Calculated properties

MgO, Mg-site Nb, uncharged, 3 unpaired e⁻ / r2SCAN / on-site IFC of Nb (isotropic): 23.3 eV/Å²
c-In2O3, In-site Nb, In site with C2 symmetry, charge state +2 / PBEsol / on-site IFC of Nb (softest axis): 25.3 eV/Å² / on-site IFC of Nb (intermediate axis): 27.8 eV/Å² / on-site force constant of Nb along the stiffest direction: 29.5 eV/Å²
GaN, Ga-site Nb, q = +2 / HSE06 (remark: from a small supercell, whose images affect the defect strongly) / on-site IFC of Nb (softest axis): 32.8 eV/Å² / on-site IFC of Nb (intermediate axis): 37.3 eV/Å² / on-site force constant of Nb along the stiffest direction: 37.3 eV/Å²
AsGa, Ga-site Nb, uncharged, 2 unpaired e⁻ / PBEsol (remark: from a small supercell, whose images affect the defect strongly) / on-site IFC of Nb (isotropic): 13.9 eV/Å²
diamond cubic Si (space group Fd-3m), Nb on Si's site, charge -1, 2 unpaired electrons / r2SCAN / on-site IFC of Nb (isotropic): 13.7 eV/Å²
zinc blende GeSi, Ge-site Nb, ordered supercell, defect charge +1, Nb displaced from the lattice site after relaxation / HSE06 (remark: from a small supercell, whose images affect the defect strongly) / on-site IFC of Nb (softest axis): 7.1 eV/Å² / on-site IFC of Nb (intermediate axis): 17.6 eV/Å² / on-site force constant of Nb along the stiffest direction: 17.6 eV/Å²
4H-CSi (space group P6_3mc, hexagonal), Si-site Nb, +1 charged defect on a quasi-cubic Si site of the 4H lattice / r2SCAN / on-site IFC of Nb (softest axis): 25.8 eV/Å² / on-site IFC of Nb (intermediate axis): 31.5 eV/Å² / on-site force constant of Nb along the stiffest direction: 31.5 eV/Å²
GaInO4Zn (space group R3m, rhombohedral), Ga-site Nb, ordered approximant, net defect charge +2 e / PBEsol (remark: its small supercell probably lowers the symmetry) / on-site IFC of Nb (softest axis): 27.4 eV/Å² / on-site IFC of Nb (intermediate axis): 40.4 eV/Å² / on-site force constant of Nb along the stiffest direction: 40.5 eV/Å²